Computed values

crystal, system, method, remark, activation barrier from reactants adsorbed at infinite separation [eV]
surface step Ir(CH2CHCH2)(CO)3* + O* → Ir(CH2CHCH2)(CO)2* + CO2* on the (211) face of iridium, -, RPBE//rev-vdW-DF2, -, 1.18
the reaction Rh(C2H4)2(Cp)* + O* → Rh(C2H4)2* + cyclo[CH(O)CHCHCHCH]* on Rh(100), -, r2SCAN+rVV10//rev-vdW-DF2, "the same calculation in rev-vdW-DF2 missed its lab check; an adsorbate's ring lies on the surface, and has nearly left its metal; the saddle is only one stage's, and another may be higher; DFT didn't follow the whole path", 1.43
reaction of adsorbed H2O with adsorbed Br to form adsorbed HBr and adsorbed OH on the Si-terminated (110) facet of Mo5Si3, -, RPBE//rev-vdW-DF2, "the path's real top is probably higher; only an estimate, as no saddle converged; the top lies below the separated reactants or products", 0.83
Ti(CH3)Cl3* + H* → TiCl3* + CH4* step on the (0001) surface of Ti5Si3 with mixed Si/Ti termination, -, optB88-vdW//rev-vdW-DF2, the same calculation in rev-vdW-DF2 missed its lab check; the program warned about an electronic state; a much lower path may exist, 1.95
the reaction Al(N(CH3)2)3* + ZrI4* → Al(N(CH3)2)3I* + ZrI3* on Al-terminated D023-ZrAl3(110), -, RPBE//rev-vdW-DF2, "a lower path, on which other bonds change too, may exist", 1.50
reaction Cu(hfac)* + H* → Cu* + Hhfac* on Al/Cu-terminated η2-CuAl(001) (axes b < c < a), "Hhfac: hexafluoroacetylacetone (enol), hfac: hexafluoroacetylacetonate", rev-vdW-DF2, "this method missed its lab check; the saddle is only one stage's, and another may be higher; DFT didn't follow the whole path", 1.49
reaction Ru(CH2CHCHCH2)(PhEt)* + O* → Ru(cyclo[C(CH2CH2)CHCHCHCHCH])(CH2CHCHCH2)* + OH* on Ru(10-15) precovered with 5.9 O per nm², "1.69 nm² cell, PhEt: ethylbenzene", rev-vdW-DF2, "this method missed its lab check on clean surfaces' barriers; the layer rearranges into a higher form than its reference, and a lower one may exist; the search may have missed a lower arrangement of the layer; further bonds break past the saddle", 1.45
the reaction MoO2Br2* + H* → MoO2Br* + HBr* on Mo(321) precovered with 10.8 H per nm², 1.11 nm² cell, RPBE//rev-vdW-DF2, "it may split as it lands; a ligand has nearly left the adsorbed molecule; the layer rearranges into a higher form than its reference, and a lower one may exist; close to its periodic image, so may depend on the cell's size; the path's real top is probably higher; only an estimate, as no saddle converged", 1.91
reaction Hf(NH2)(Cp)* + H* → Hf(NH2)* + CpH* on Hf/N-terminated HfN(100), -, optB88-vdW//rev-vdW-DF2, "the same calculation in rev-vdW-DF2 missed its lab check; close to its periodic image, so may depend on the cell's size; a lower minimum lies just before the saddle; only an estimate, as no saddle converged", 2.14
the reaction Pt(MeCp)(CH3)3* + H* → Pt(CH3)3* + MeCpH* on Pt(111), MeCpH: 1-methylcyclopentadiene, optB88-vdW//rev-vdW-DF2, "the same calculation in rev-vdW-DF2 missed its lab check; only an estimate, as no saddle converged", 0.80
"MoOCl4* + Si* → MoOCl3* + SiCl* on tetragonal MoSi2(112) (Si termination, precovered with 16.9 Si per nm²)", slab cell with a surface area of 1.24 nm², r2SCAN+rVV10//rev-vdW-DF2, "the same calculation in rev-vdW-DF2 missed its lab check on clean surfaces' barriers; the surface itself rearranges; the layer rearranges into a lower form than its reference; the layer has a lower arrangement that the search missed; the barrier may be too high, as the path starts above the reactants' lowest state; the barrier may be too low, as DFT didn't follow the whole path; DFT didn't follow the whole path", 1.53